InRuZrMg [P4mm, tetragonal], +1.5% uniaxial strain along [110] by GGA-PBEsol -> a 3.296 Å, c-axis lattice parameter 6.932 Å, D_calc 7.311 g/cm³, avg. NN distance rNN 2.795 Å, smallest first-neighbour distance of ruthenium 2.698 Å, maximum first-shell bond length around ruthenium 2.823 Å
rubidium fluoride (RbF), two-dimensional (2D) nanosheet by vdW-DF-cx -> IP 5.32 eV